{"formula": "Cu3AlTe4", "sg": "I-42m", "case": "(100) surface plane", "xc": "r2SCAN+rVV10", "surface energy [J/m2]": 0.55}
{"formula": "NaSiBO4", "sg": "P6_3", "xc": "DFT-r2SCAN", "net magnetic moment [μB/atom]": 0.00}
{"formula": "NiCuAg3", "sg": "Pbcm", "xc": "DFT-r2SCAN", "formation energy [eV/atom]": 0.03}
{"formula": "CoIrO3", "sg": "P63/mmc", "xc": "r2SCAN+U", "remark": "the magnetic order is undecided", "net magnetic moment [μB/atom]": 0.00}
{"formula": "CdBiAs", "sg": "I212121", "case": "(010) surface", "xc": "r2SCAN+rVV10", "work function [eV]": 4.16}
{"formula": "Fe3CoAl4", "sg": "Cmmm", "case": "(310) surface plane", "xc": "DFT-r2SCAN", "surface energy [J/m2]": 2.29}
{"formula": "Rb4KBaMg8Ga8(NO)F48·2H2O", "sg": "P1", "case": "(1-10) surface plane", "xc": "DFT-r2SCAN", "surface energy [J/m2]": 0.53}
{"formula": "Cu5AlO3S", "sg": "Pca2_1", "xc": "r2SCAN+rVV10", "density [g/cm³]": 6.06, "energy above competing phases [meV/atom]": 98, "cohesive energy [eV/atom]": 4.68, "states at Fermi level [per eV per atom]": 0.08}
{"formula": "AuNbSe4", "sg": "P2_1/c", "xc": "r2SCAN+rVV10", "formation energy [eV/atom]": -0.54}
{"formula": "Ag2NbO3", "sg": "Pma2", "xc": "DFT-r2SCAN", "net magnetic moment [μB/atom]": 0.00}
{"formula": "CrTiN", "sg": "P4/nmm", "xc": "DFT-r2SCAN", "bulk modulus [GPa]": 189}
{"formula": "AuCr2SbO4", "sg": "P3", "xc": "r2SCAN+U+rVV10", "largest atomic moment [μB]": 2.40, "magnetisation [T]": 0.00, "size of the spin polarisation at Fermi level [%]": 1, "lead of parallel spins over the best other order [meV per magnetic atom]": -65}
{"formula": "Cu3HfO5", "sg": "C2", "xc": "DFT-r2SCAN", "calculated band gap [eV]": 0.39}
{"formula": "MgB2C2", "sg": "Pnnm", "xc": "DFT-r2SCAN", "shear modulus [GPa]": 190, "Young's modulus [GPa]": 451}
{"formula": "HoCdMnScO6", "sg": "P-1", "xc": "r2SCAN+U", "density [g/cm³]": 7.00, "energy above competing phases [meV/atom]": 30}
{"formula": "Sr2LaYFe2Al2O11", "sg": "P4/mmm", "xc": "r2SCAN+U", "net magnetic moment [μB/atom]": 0.00}